{"formula": "Au2RbCs5Ge8", "sg": "Pm", "xc": "LDA", "energy of mixing from Rb3AuGe4 and Cs3AuGe4 in the Pmmn structure [meV/atom]": 0.564}
{"formula": "Au2Rb3Cs3Ge8", "sg": "Pmm2", "xc": "PBEsol", "energy of mixing from Rb3AuGe4 and Cs3AuGe4 in the Pmmn structure [meV/atom]": 4.399}